rev-vdW-DF2//r²SCAN+rVV10 gives the reaction [C2H5O]* + Hf(OtBu)4 → OtBu* + [C2H5O]Hf(OtBu)3 (Hf(OtBu)4 = tetrakis(tert-butoxo)hafnium) at a full inhibitor layer of ethanol (bound by EtOH → C2H5O* + ½ H2; 5.7 per nm²), less one molecule per cell, on bare Ru(0001) surface (1.57 nm² supercell) (remark: not checked against measurements) a reaction energy (from the separated reactants to the adsorbed products) of 0.50 eV.
harmonic transition-state theory on rev-vdW-DF2 predicts that the reaction IrF5* + AlH3F* → IrHF5* + AlH2F* on Ir(111) (remark: this method missed its lab check on barriers; a bond is so stretched that an adsorbate may be little more than its pieces; the barrier may be far too high, as the path may not begin at the reactant's lowest pose; no saddle, and the path may rise further) has a log10 of the forward rate constant in s⁻¹ (200 °C, per site at unit coverages) of -12.3, a log10 of the forward rate constant in s⁻¹ (300 °C, per site at unit coverages) of -7.9, a log10 of the forward rate constant in s⁻¹ (400 °C, per site at unit coverages) of -4.9 and a log10 of the backward rate constant in s⁻¹ (300 °C, per site at unit coverages) of -2.1.
ωB97M(2)//PBE0-D3(BJ) gives the gas-phase reaction SiMe2(NMe2)2 → SiHMe2(NMe2) + MeN=CH2 (remark: not checked against measurements) a reaction enthalpy at 298 K of 161.0 kJ/mol.
DFT-r2SCAN gives one added water molecule (whole or as two hydroxyls) in amorphous In-Ga-Zn oxide (In:Ga:Zn = 5:1:6) (at a site beside a void where it rests at charge 0 as a whole molecule, with O bonded to Zn at 2.05 Å, Zn at 2.29 Å) (remark: a learned potential made the glass; not checked against measurements, and a related check on crystals missed; one site in one model) an energy as two hydroxyls less that as the whole molecule of 0.04 eV.
DFT-HSE06 predicts that the F_{i}-F_{i} complex in α-quartz SiO2 (charge -1, spin 1/2, about C1 symmetry, nucleus: Si with 4 O at 1.60 to 1.66 Å, 1.66 Å from the atom with the most spin) (remark: this charge is never the stable one; HSE06, which gave the structure, may spread the hole too far; the isotropic part lacks core polarization) has an isotropic ²⁹Si hyperfine coupling a of 20.2 MHz and an axial ²⁹Si hyperfine coupling b (A∥ = a + 2b) of -1.24 MHz.
ωB97M-V/SMD//B3LYP-D4 with no outer waters gives GaI(H2O)5²⁺ (aq) (octahedral structure, 2S + 1 = 1) a HOMO energy of -9.544 eV, a LUMO energy (may be a diffuse state) of 0.035 eV, a continuum solvation energy of -1002.6 kJ/mol and a dipole moment (about the center of mass) of 22.33 D.
ωB97X-D3(BJ) gives gaseous LaO(OH)⁻ (doublet, anion of: hydroxooxolanthanum) a harmonic wavenumber (mode 1 of 6 in ascending order) of 148 cm-1, a harmonic wavenumber (mode 2 of 6 in ascending order) of 342 cm-1, a harmonic wavenumber (mode 3 of 6 in ascending order) of 393 cm-1, a harmonic wavenumber (mode 4 of 6 in ascending order) of 456 cm-1, a harmonic wavenumber (mode 5 of 6 in ascending order) of 734 cm-1 and a harmonic wavenumber (mode 6 of 6 in ascending order) of 3942 cm-1.
HSE06-D3(BJ)//r²SCAN+rVV10 gives the ligand transfer F* + AlCl(CH3)2 → CH3* + AlFCl(CH3), which hands CH3 to a top In atom (originally bonded to 6 F) on InF3(01-12) surface (1.17 nm² surface cell) (remark: not checked against measurements) an adsorption energy before reaction (negative if bound) of -2.17 eV, a reaction energy (from the separated reactants to the separated products) of -0.41 eV, a reaction energy (from the separated reactants to the adsorbed products, before desorption) of -2.01 eV and a desorption energy of the gaseous product of 1.60 eV.
ωB97M-V//ωB97X-D3(BJ) gives the gas-phase reaction CoF(CO)2⁻ → CoF(CO)⁻ + CO (remark: not checked against measurements; unsure, as CCSD(T) disagrees; spin-contaminated) a dissociation energy at 0 K of 0.74 eV.
r²SCAN ΔSCF on r²SCAN+rVV10 geometries gives an N atom (bonded to 2 H and N, and to Si of the surface) of intact adsorbed N2H4 on fluorine-passivated Si(100)-2×1 surface with a single F on every dimer atom (coverage = 0.85/nm2) (remark: not checked against measurements) a core-level N 1s binding-energy shift (relative to N bonded to 2 H and N in gaseous N2H4) of 1.27 eV, an initial-state part of the N 1s shift (relative to N bonded to 2 H and N in gaseous N2H4) of 4.02 eV and a final-state (screening) part of the N 1s shift (relative to N bonded to 2 H and N in gaseous N2H4) of -2.75 eV.
DFT-PBEsol gives Hf5NiSb3 (P63/mcm) (r2SCAN structure) a product ρλ of resistivity and mean free path (constant mean free path, along a) of 35.1 ×10⁻¹⁶ Ω m², a product ρλ of resistivity and mean free path (constant mean free path, along c) of 8.86 ×10⁻¹⁶ Ω m² and a product ρλ of resistivity and mean free path (constant mean free path, from the conductivity's mean over directions) of 17.7 ×10⁻¹⁶ Ω m².
DFT-r2SCAN predicts that a Zn atom (bonded to 3 O; to 4 O without the defect; 2.63 Å from the defect) at an O vacancy holding one H (charge +1; as H on metal; the missing O was bonded to 1 Ga and 2 Zn; nearest metals Ga at 1.9 Å, Zn at 2.0 Å, Zn at 2.6 Å, Zn at 2.8 Å and Zn at 2.9 Å) in amorphous GaZnO_x (Ga/Zn = 1/5) (remark: such values missed their lab check; a learned potential made the glass; includes a lasting rearrangement of the glass) has a quadrupole coupling C_Q of ⁶⁷Zn of 51.8 MHz and a field-gradient asymmetry η of 0.64.
DFT-HSE06 predicts that Na on B's site in BN (F-43m) (charge -2) has an on-site force constant of Na (in any direction) of 23.9 eV/Å².
r²SCAN ΔSCF on r²SCAN+rVV10 geometries gives a surface Zn atom (bonded to 4 O; 1.2 Å below the adsorbate-free surface's top heavy atom; one of 3 alike) beside reacted AlMe2Cl (split into C2H6Al (on O) and Cl (on Zn)) on hydroxylated wurtzite ZnO(0001) surface with 5.6 OH per nm² in bridge sites (coverage = 0.92/nm2) (remark: its lab check passed, but had no case like this; the slab has an unscreened polarization field; other products may be lower) a final-state (screening) part of the Zn 2p3/2 shift (relative to the substrate's own line) of 0.28 eV.
DFT (LDA) gives O-deficient orthorhombic Pca2_1 Hf0.75Zr0.25O2 with uncompensated vacancies on 4.69% of the O sites (unstressed, disorder represented by a single Hf24Zr8O61 quasirandom cell) (remark: not checked against measurements) a Hill bulk modulus of 222 GPa and a Hill shear modulus of 110 GPa.
r²SCAN+rVV10 predicts that the etch step (*N)2(*NH)Si(OH) + HF(g) + H2O(g) → (*N)2(*NH)SiF + H2O(g) + H2O(g) (HF replacing OH, with H2O as the proton's relay) on β-Si3N4(0001) with 6.0 NH2 and 6.0 NH per nm² (1.50 nm² cell) (remark: this method missed its lab check on barriers; a higher saddle may lie on the way) has an activation barrier (from the adsorbed state) of 1.61 eV, a transition-state energy (relative to the separated reactants) of 0.24 eV and a reverse barrier (from the adsorbed products) of 1.61 eV.